With r2SCAN meta-GGA, we obtain for the (101) surface of Ti2Co2In intermetallic (P4/mbm, tetragonal) (slab thickness = 10.7 Å) a surface energy of 1.96 J/m2.
With rSCAN, we obtain for the (001) surface of YAgSe2 (yttrium silver selenide) (P-421m, tetragonal) (slab thickness = 8.6 Å) (remark: doubtful: it includes the strain energy of another functional's geometry) a surface energy of 0.47 J/m2.